With r2SCAN+rVV10, we obtain for hexagonal Hf(10-10) covered by hexagonal Zr(10-10), coincidence cell 4 a work of separation of 4.30 J/m², a shortest distance across of 3.11 Å and a contact potential of -0.264 eV.